Calculated properties

Compound & Symmetry & System & Theory & Remark & Result \\
\hline
Ga₅Al₂P₃Sb₄ & R3m & - & HSE06 & - & calculated bandgap energy 0.15 eV \\
Ca2Rh3Zn & R-3m & - & r²SCAN+D3(BJ) & - & near-Fermi-level density of states (DOS, window half-width ≈ 0.2 eV) 0.721 states/eV per atom \\
LaCoIrGe₂ & I4̄m2 & - & r2SCAN & - & lowest zone-centre optic mode frequency (negative when imaginary) 112.0 cm⁻¹ \\
TiWVC3 & P3m1 & - & HSE06 & - & near-Fermi-level density of states (DOS, window half-width ≈ 0.2 eV) 0.351 states/eV per atom \\
Zr₄S₃Se₂Te₃ & P3m1 & - & r²SCAN+rVV10 & - & mean atomic volume 26.4 Å³ per atom \\
zinc-blende cadmium telluride & - & uniaxially strained by +2% along [001] & r2SCAN & - & energy relative to the unstrained structure 0.980 meV atom⁻¹; σ_uniaxial (tensile > 0) 0.503 GPa \\
Ti₂Te₅Se & Pm & - & r²SCAN+D3(BJ) & - & mean atomic volume 26.0 Å³ per atom \\
D019 Ti₃Sn & P6₃/mmc & - & r2SCAN & - & near-Fermi-level density of states (DOS, window half-width ≈ 0.2 eV) 1.028 states/eV per atom \\
SeO2 & Pmc21 & - & HSE06+D3 & - & calculated bandgap energy 5.18 eV \\
MgZn4S5 & I-4m2 & - & RS-DDH+SOC & - & calculated min. direct gap 3.816 eV \\
K2NiF4-type rubidium tetrafluoromanganate(II) & - & - & LDA & - & magnetization M 0.00 Bohr magnetons per atom \\
BaMgTe₂ & R3̄m & - & PBEsol & - & mean atomic volume 33.2 Å³ per atom \\
W₂ZnO₄ & Fd3̄m & (111)-plane biaxial strain: -2.25% & vdW-DF3-opt2 & - & near-Fermi-level density of states (DOS, window half-width ≈ 0.4 eV) 0.423 states/eV per atom \\
PbBiVO5 & P-1 & - & r²SCANh & - & calculated bandgap energy 3.82 eV \\
BaCu₂HfS₄ & I222 & uniaxially strained by -1.2% along [100] & GLLB-SC & - & calculated bandgap energy 3.09 eV \\
BI3 & P63/m & at 6 GPa & HSE06+BSE & - & ground-state direct-exciton binding energy 0.414 eV \\
Sc₂In₃Ga₃N₈ & P3m1 & - & PBEsol & - & B_0 153 GPa \\
Ti6PdAs2 & P-62m & - & LDA & - & E_form -0.72 eV atom⁻¹ \\
WMoO6 & R3m & - & HSE06 & - & a-axis lattice constant 5.385 Å; c lattice constant 13.35 Å; crystal density 5.582 g/cm³; avg. NN distance r_NN 1.756 Å; minimum first-shell distance around W 1.764 Å; largest W–ligand distance in the first coordination shell 1.764 Å \\
Ca₂Zn₃O₅ & R3̄m & - & BLYP & - & m_e* 0.31 m₀ \\
CsScBiH & P3m1 & - & SG4 & - & calculated bandgap energy 1.71 eV \\
Ta₂NbRu₆Pt₃ & C2/m & at p = 6 GPa & PBEsol & without LO-TO splitting & ω_max(Γ) 248 cm⁻¹ \\
LaRhSi & P4/nmm & - & PET-OMat-S (machine-learned potential) & without LO-TO splitting & ω_max(Γ) 314 cm⁻¹ \\
TiPt₂Ni & P4/mmm & using the ZrPt₂Ni cell parameters & SevenNet-l3i5 (machine-learned potential) & - & lowest zone-centre optic mode frequency (negative when imaginary) -89.24 cm⁻¹ \\